Simulation summary

amorphous SiO2 with 4.1 OH/nm², reaction O-H* + AlMe2(OiPr) → O-AlMe(OiPr)* + CH4 (AlMe2(OiPr) = isopropoxodimethylaluminium) at a full inhibitor layer of bis(dimethylamino)dimethylsilane (bound by SiMe2(NMe2)2 + H* → SiC4H12N* + C2H7N; 2.1 per nm²), 1.45 nm² slab cell, gas phase at 10 Pa by transition-state theory on optB88-vdW//r2SCAN+rVV10 (remark: not checked against measurements; one patch of a glass that a learned potential made; the slab has a lower form; with estimated vibrations) => log10 of the net rate per site in s⁻¹, ignoring competing reactions (150 °C) -0.7, log10 of the net rate per site in s⁻¹, ignoring competing reactions (250 °C) -0.8, log10 of the net rate per site in s⁻¹, ignoring competing reactions (350 °C) -1.1
amorphous Al2O3 with 7.2 OH per nm², reaction O-H* + Hf(NEtMe)4 → O-Hf(NEtMe)3* + HNEtMe (Hf(NEtMe)4 = tetrakis(ethylmethylamido)hafnium), 2.22 nm² cell, gas at 10 Pa by transition-state theory on rev-vdW-DF2//r2SCAN+rVV10 (remark: this method missed its lab check on sticking probabilities; an upper limit; includes a surface proton's move; no saddle was found; one patch of a glass that a learned potential made; the slab has a lower form; with estimated vibrations) => log10 of the net rate per site in s⁻¹, ignoring competing reactions (150 °C) 4.1, log10 of the net rate per site in s⁻¹, ignoring competing reactions (250 °C) 4.1, log10 of the net rate per site in s⁻¹, ignoring competing reactions (350 °C) 4.0, log10 of the net rate per site in s⁻¹, ignoring competing reactions (450 °C) 4.0
amorphous HfO2 with 6.7 OH/nm², reaction O-H* + Hf(MeCp)2Me(OMe) → O-Hf(MeCp)2Me* + MeOH (Hf(MeCp)2Me(OMe) = methoxo(methyl)bis(methylcyclopentadienyl)hafnium) at a full inhibitor layer of acetylacetone (enol) (bound by Hacac + OH* → C5H7O2* + H2O; 3.3 per nm²), less one molecule per cell,, 1.19 nm² slab cell, gas phase at 10 Pa by transition-state theory on HSE06-D3(BJ)//r2SCAN+rVV10 (remark: not checked against measurements; a spectator ligand has slipped on or left its metal; a surface atom is drawn up, over an unknown barrier; one patch of a glass that a learned potential made; with estimated vibrations) => log10 of the net rate per site in s⁻¹, ignoring competing reactions (150 °C) -21.5, log10 of the net rate per site in s⁻¹, ignoring competing reactions (250 °C) -18.2, log10 of the net rate per site in s⁻¹, ignoring competing reactions (350 °C) -15.9
W (110), bare, reaction Mo(MeCp)(CO)2(NO) → O* + C8H7MoNO2* (Mo(MeCp)(CO)2(NO) = dicarbonyl(methylcyclopentadienyl)(nitrosyl)molybdenum) at a full inhibitor layer of bis(dimethylamino)dimethylsilane (bound by SiMe2(NMe2)2 → SiC4H12N* + C2H6N*; 1.3 per nm²), less one molecule per cell,, 1.48 nm² slab cell, gas phase at 10 Pa by transition-state theory on optB88-vdW//r2SCAN+rVV10 (remark: not checked against measurements; an upper limit; with estimated vibrations) => log10 of the net rate per site in s⁻¹, ignoring competing reactions (150 °C) 4.2, log10 of the net rate per site in s⁻¹, ignoring competing reactions (250 °C) 4.2, log10 of the net rate per site in s⁻¹, ignoring competing reactions (350 °C) 4.1
a-Si3N4 (F: 4.3 nm⁻², NH: 4.3 nm⁻²), reaction HfCp(NMe2)3 → Hf(C5H5)(NMe2)2* + NMe2* (opening one of the surface's Si-N bonds; HfCp(NMe2)3 = (cyclopentadienyl)tris(dimethylamido)hafnium), 1.16 nm² slab cell, gas phase at 10 Pa by transition-state theory on r2SCAN+rVV10 (remark: this method missed its lab check on sticking probabilities; a higher saddle may lie on the way; crowded by its periodic images; its edge-sharing tetrahedra may be unusually reactive; one patch of a glass that a learned potential made; the adsorbed molecule has a nearly broken bond; the product can fall back, so it assumes a further step that takes 1 s; the saddle covers only part of the step; the slab has a lower form; with estimated vibrations) => log10 of the net rate per site in s⁻¹, ignoring competing reactions (150 °C) -6.9, log10 of the net rate per site in s⁻¹, ignoring competing reactions (250 °C) -9.2, log10 of the net rate per site in s⁻¹, ignoring competing reactions (350 °C) -10.8, log10 of the net rate per site in s⁻¹, ignoring competing reactions (450 °C) -11.9
Mo (110), bare, reaction Mo(C6H6)2 → C12H11Mo* + H* (by C-H scission) at a full inhibitor layer of acetic acid (bound by AcOH → C2H3O* + O* + ½ H2; 3.9 per nm²), 1.54 nm² slab cell, gas phase at 10 Pa by transition-state theory on r2SCAN+rVV10 (remark: not checked against measurements; a structure isn't fully relaxed; assumes that the H is carried off; the top may be a constrained point on the way into the layer; with estimated vibrations) => log10 of the net rate per site in s⁻¹, ignoring competing reactions (150 °C) -13.9, log10 of the net rate per site in s⁻¹, ignoring competing reactions (250 °C) -10.7, log10 of the net rate per site in s⁻¹, ignoring competing reactions (350 °C) -9.1
amorphous MoO3 slab with a surface OH density of 4.1 per nm², modeling the native oxide on molybdenum, reaction Hf(NO3)4 → Hf(NO3)3* + NO3*, 1.46 nm² slab cell, gas phase at 10 Pa by transition-state theory on ωB97M-V//r2SCAN+rVV10 (remark: r2SCAN+rVV10 missed its lab check on sticking probabilities; a higher saddle may lie on the way; an unconfirmed saddle; an upper limit; one patch of a glass that a learned potential made; other bonds change too; the product can fall back, so it assumes a further step that takes 1 s; with estimated vibrations) => log10 of the net rate per site in s⁻¹, ignoring competing reactions (150 °C) -17.5, log10 of the net rate per site in s⁻¹, ignoring competing reactions (250 °C) -17.0, log10 of the net rate per site in s⁻¹, ignoring competing reactions (350 °C) -16.6, log10 of the net rate per site in s⁻¹, ignoring competing reactions (450 °C) -16.4
Ru (0001), bare, reaction PhNMe2 → C8H10N* + H* (by C-H scission; PhNMe2 = N,N-dimethylaniline), 1.01 nm² slab cell, gas phase at 10 Pa by transition-state theory on r2SCAN+rVV10 (remark: this method missed its lab check on sticking probabilities; assumes that the H is carried off) => log10 of the net rate per site in s⁻¹, ignoring competing reactions (150 °C) 4.3, log10 of the net rate per site in s⁻¹, ignoring competing reactions (250 °C) 4.3, log10 of the net rate per site in s⁻¹, ignoring competing reactions (350 °C) 4.3, log10 of the net rate per site in s⁻¹, ignoring competing reactions (450 °C) 4.3